With AM05, we obtain for tetragonal HfV$_{2}$N in P4/nmm (at the lattice parameters of HfTa$_{2}$N) a calculated VBM–CBM gap of 0.00 eV.
Calculations on orthorhombic BaAu$_{2}$SnS$_{4}$ in I222 with rSCAN yield a calculated VBM–CBM gap of 1.16 eV.
With DFT-HSE06, we obtain for monoclinic LaO$_{2}$ in C2/m a calculated VBM–CBM gap of 5.18 eV.
Calculations on trigonal NaCaInF$_{6}$ in P3 with DD-r²SCANH yield a calculated VBM–CBM gap of 10.03 eV.